DFT results

According to TM, a Se_B center in ditungsten boride [I4/mcm, tetragonal] (1/8 substitution) has a density of states within about 0.4 eV of the Fermi level of 0.557 states/eV per atom.
At the GAM level, Ga2Al2PAs3 [Pmm2] shows a bulk modulus of 62 GPa.